Within r2SCAN, W2ReRh3 (P2/m) is found to have a volume of 14.4 Å^3/atom.

Ba2CdSeO6 (Fm-3m) was studied in r2SCAN, where its volume equals 13.7 Å^3/atom.

Within r2SCAN+rVV10, InGe15Te31I (P1) (no spin) is found to have a volume of 34.2 Å^3/atom.

Within B3LYP, Sn12Ge11OsO48 (Cmmm) is found to have a volume of 11.0 Å^3/atom.